DFT results

Heusler FeCo2Ga, Re_Ga, 1 out of 8 by optPBE-vdW → electronic density of states near the Fermi level (within about 0.4 eV) 0.829 states/eV per atom, spin polarization near the Fermi level -44.65 %, net magnetic moment of the simulation cell (spin only) 41.63 Bohr magnetons, highest spin moment of any atom 2.754 Bohr magnetons